Simulation summary

- (001)-oriented In2Sn surface in C2/m, d_slab = 19.5 Å: BEEF-vdW WF 4.2 eV
- (10-10)-oriented V2W surface in P-3m1, d_slab = 14.7 Å: r2SCAN surface energy γ 3.1 J m⁻²
- Mn4OsGe in Cmmm: r2SCAN DOS within ~0.4 eV of EF 0.657 states/eV per atom, DOS spin polarization near EF 0.71 %, maximum atom-resolved spin moment 3.462 μ_B
- NpAl2 in Fd-3m, neutral Np monovacancy, 24-atom host supercell: r2SCAN DOS within ~0.4 eV of EF 0.790 states/eV per atom, DOS spin polarization near EF 44.73 %, total magnetization of the cell 30.47 μ_B, maximum atom-resolved spin moment 3.858 μ_B
- Y3ZnN in Cmcm, (100) surface, 5.3 Å film: LDA (remark: doubtful: it includes the strain energy of another functional's geometry) surface energy γ 1.5 J m⁻²
- Ti2PdZn in I4/mmm: r2SCAN enthalpy of formation -0.4 eV per atom
- ZrSnPtS6 in Cm, neutral Zr monovacancy, 36-atom host supercell: SCAN+rVV10 total magnetization of the cell 0.003 μ_B, maximum atom-resolved spin moment 0.000 μ_B
- Ta2W2MoRu5 in P2/m, Ni-on-Ru substitution (next to 2 Mo, 5 Ru, 2 Ta and 4 W), 1 of 15 replaced: r2SCAN a-axis lattice constant 6.865 Å, lattice parameter b 2.948 Å, lattice parameter c 7.526 Å, average bond length at the dopant site (13 nearest neighbors) 2.835 Å, ΔV_atom/V_atom -0.714 %
- InAlN2 in P3m1: evGW0@r2SCAN theoretical largest spacing between adjacent energy levels near the Fermi level 1.675 eV, theoretical energy gap between occupied and unoccupied states 1.675 eV [measured: Al0.5In0.5N (alloy, wurtzite, P63mc): optical gap = 2.56 eV (film, sputtered on sapphire, degenerate n-type 10^20-10^21 cm-3, Burstein-Moss shifted)]
- MgCdZnSe3 in Cm, neutral Se vacancy (next to 2 Cd, 1 Mg and 1 Zn), 36-atom cell: HSE06 theoretical largest spacing between adjacent energy levels near the Fermi level 2.364 eV, theoretical energy gap between occupied and unoccupied states 2.364 eV
- YFe2Ge2 in I4/mmm: CHGNet 0.3.0 (machine-learned potential) average volume per atom 16 Å^3/atom
- Ni3CuAl2 in P4/mmm: r2SCAN a-axis lattice constant 2.881 Å, lattice parameter c 8.255 Å, calculated density 7.112 g/cm^3, ⟨dNN⟩ 2.446 Å, mean nearest-neighbour (NN) distance of copper for a coordination number of 14 2.612 Å
- Ti3GeN2 in P6_3/mmc, C-on-N substitution, 1 of 16 replaced: HSE12s DOS within ~0.4 eV of EF 0.362 states/eV per atom
- AgZnVO4 in I-4, (100) surface, 5.1 Å film: PBEsol ionisation energy 6.8 eV
- CaY2Te3, (010) surface slab, around 9 angstroms thick, outermost calcium swapped out for lead: LDA DOS within ~0.2 eV of EF 0.712 states/eV per atom
- Ti3AgAl4 in P2/m, neutral Ag monovacancy, 32-atom simulation cell, with respect to the elemental phases: PBEsol E_f 0.9 eV